Computed values

the reaction CH2ICHO* + O* → CH2ICO* + OH* on Ru(0001) by optB88-vdW//rev-vdW-DF2 (remark: the same calculation in rev-vdW-DF2 missed its lab check; only an estimate, as no saddle converged; a reactant or product has no intact minimum) -> reaction barrier referenced to the separately adsorbed reactants 1.04 eV
the reaction TiHCpCl2* + H* → TiCpCl2* + H2* on Al-terminated γ-TiAl(110) by optB88-vdW//rev-vdW-DF2 (remark: the same calculation in rev-vdW-DF2 missed its lab check; only an estimate, as no saddle converged) -> reaction barrier referenced to the separately adsorbed reactants 1.10 eV
reaction N(CH3)2* + N2H4* → HN(CH3)2* + NH2NH* on N-terminated ε-TaN(10-11) by RPBE//rev-vdW-DF2 -> reaction barrier referenced to the separately adsorbed reactants 0.40 eV
step NH3* + F* → NH2* + HF* on Mo(110) with a preadsorbed F coverage of 10.7 nm⁻², slab area 1.12 × 10⁻¹⁴ cm² per cell by RPBE//rev-vdW-DF2 (remark: the layer rearranges into a higher form than its reference, and a lower one may exist; the layer has a lower arrangement that the search missed) -> reaction barrier referenced to the separately adsorbed reactants 1.24 eV
surface step Rh(CH2CHCH2)* + H* → Rh* + CH3CHCH2* on a Rh(111) surface by rev-vdW-DF2 (remark: this method missed its lab check; the saddle is only one stage's, and another may be higher; DFT didn't follow the whole path) -> reaction barrier referenced to the separately adsorbed reactants 0.74 eV
the reaction cyclo[CH(O)CHCHCHCHCH]* + O* → cyclo[CCHCH(O)CHCHCH]* + OH* on Ir(211) by RPBE//rev-vdW-DF2 -> reaction barrier referenced to the separately adsorbed reactants 1.84 eV
*MoCl5 + *SiH3 → *MoCl4 + *SiH3Cl on Si-terminated tetragonal-phase MoSi2(112) by RPBE//rev-vdW-DF2 (remark: only an estimate, as no saddle converged; further bonds break past the saddle) -> reaction barrier referenced to the separately adsorbed reactants 1.65 eV
the reaction HI* + O* → OH* + I* on Si-terminated IrSi(011) (axes b < a < c) by rev-vdW-DF2 (remark: this method missed its lab check) -> reaction barrier referenced to the separately adsorbed reactants 0.09 eV
Ti(N(CH3)2)2Cl2 + AlH(CH3)2 → Ti(N(CH3)2)2Cl + AlH(CH3)2Cl (all species adsorbed on Al3Ti(110), Al termination) by r2SCAN+rVV10//rev-vdW-DF2 (remark: the same calculation in rev-vdW-DF2 missed its lab check; may include the slab's own magnetism; the program warned about an electronic state) -> reaction barrier referenced to the separately adsorbed reactants 0.64 eV
reaction Ru(acac)* + H* → Ru* + Hacac* on Al-terminated RuAl(100), Hacac: acetylacetone (enol), acac: acetylacetonate by rev-vdW-DF2 (remark: this method missed its lab check; the barrier may be far too high, as the path may not begin at the reactant's lowest pose; only an estimate, as no saddle converged) -> reaction barrier referenced to the separately adsorbed reactants 1.85 eV
reaction of adsorbed N,N'-dimethylacetamidinate with adsorbed HCOOH to give adsorbed N,N'-dimethylacetamidine and adsorbed HCOO on Ni(111), HMe-amd: N,N'-dimethylacetamidine, Me-amd: N,N'-dimethylacetamidinate by rev-vdW-DF2 (remark: this method missed its lab check) -> reaction barrier referenced to the separately adsorbed reactants 0.34 eV
reaction Ni(EtCp)2* + H* → Ni(EtCp)* + EtCpH* on Ni/Si-terminated NiSi(111), EtCpH: 1-ethylcyclopentadiene by rev-vdW-DF2 (remark: this method missed its lab check; the path may rise further; only an estimate, as no saddle converged) -> reaction barrier referenced to the separately adsorbed reactants 1.83 eV
reaction Ni(iPr-amd)* + H* → Ni* + HiPr-amd* on Al/Ni-terminated NiAl(110), HiPr-amd: N,N'-diisopropylacetamidine, iPr-amd: N,N'-diisopropylacetamidinate by RPBE//rev-vdW-DF2 (remark: the saddle is only one stage's, and another may be higher; a much lower path may exist; DFT didn't follow the whole path) -> reaction barrier referenced to the separately adsorbed reactants 1.54 eV
reaction step from WCl6* and AlH2* to WCl5* and AlH2Cl* on the W(110) facet by optB88-vdW//rev-vdW-DF2 (remark: the same calculation in rev-vdW-DF2 missed its lab check; only an estimate, as no saddle converged) -> reaction barrier referenced to the separately adsorbed reactants 0.34 eV
Cl* + Si3H8* → HCl* + SiH3SiH2SiH2* on Si-terminated tetragonal WSi2(112) by rev-vdW-DF2 (remark: this method missed its lab check) -> reaction barrier referenced to the separately adsorbed reactants 1.41 eV
the reaction CH3C(O)CHC(CH2)O* + O* → CH2C(O)CHC(CH2)O* + OH* on Co(0001) by optB88-vdW//rev-vdW-DF2 (remark: the same calculation in rev-vdW-DF2 missed its lab check; the barrier may be too low, as DFT didn't follow the whole path) -> reaction barrier referenced to the separately adsorbed reactants 0.99 eV